TASK gives N-decorated O vacancy near the interface of amorphous ZrO<sub>2</sub> on amorphous Al<sub>2</sub>O<sub>3</sub> (0.1 Å into the a-Al<sub>2</sub>O<sub>3</sub> from interface 1) (remark: one site in one model; the glass itself may hold the carrier; the passivant doesn't stay bonded at the defect; a nearby site is lower; a lower state of another sort isn't counted; includes a wider rearrangement of the stack; an unsure charge correction; its depth differs with its charge; the same calculation in HSE06 missed its lab check) a thermodynamic transition level ε(+5/+4) relative to the valence band maximum of amorphous ZrO<sub>2</sub> of 0.63 eV.